First-principles data

DD-r2SCANH with spin-orbit coupling run on Cs2MgGeTe2Se2 [P-421m, No. 113] finished: computed band gap = 2.36 eV
HSE run on NaSiSe2 [P2/m] finished: computed band gap = 1.82 eV
HSEsol run on PbCu15ZnGa8Al7Te32 [P-4, No. 81] finished: computed band gap = 0.93 eV
HSE run on Mg4ZnO5 [P-1] finished: computed band gap = 5.43 eV